DFT results

Within HSE06 ΔSCF on r2SCAN+rVV10 geometries, a Br atom (in Br2Ti; bonded to Ti; one of 2 alike) of the adsorbed product of the step O-H* + O-TiBr3* → (O)2TiBr2* + HBr (earlier: TiBr4 binds at O-H and loses Br as HBr) on amorphous SiO2 with 4.1 OH groups/nm² (0.69 nm⁻² coverage) (remark: not checked against measurements; one small patch, and a learned potential made the glass; the surface is metastable, as it has a lower form; the product may have lower forms) is found to have a core-level Br 3d5/2 binding-energy shift (relative to Br bonded to Ti in gaseous TiBr4) of -0.83 eV.
A Br atom (bonded to Ti, and to 2 Mo of the surface; one of 2 alike) of intact adsorbed TiBr4 on adsorbate-free Mo (110) facet (0.89 nm⁻² coverage) was studied in RPBE ΔSCF on r2SCAN+rVV10 geometries (remark: not checked against measurements; partly dissociated, with a bond stretched by over 18%; at best metastable, as a reacted form is lower), where its core-level Br 3d5/2 binding-energy shift (relative to Br bonded to Ti in gaseous TiBr4, after adding the adsorbate-free surface's work function) equals -1.74 eV.
A Br atom (no bond to the surface; accepting 3 H bonds from N) of reacted HBr (split into Br (with no bond to the surface) and H (on N)) on fully NH-covered TiN(111), with NH on the N sites that continue the bulk lattice (1.08 nm⁻² coverage) was studied in PBEsol ΔSCF on r2SCAN+rVV10 geometries (remark: not checked against measurements; an idealized termination; other products may be lower), where its core-level Br 3d5/2 binding-energy shift (relative to Br bonded to H in gaseous HBr, after adding the adsorbate-free surface's work function) equals -7.20 eV.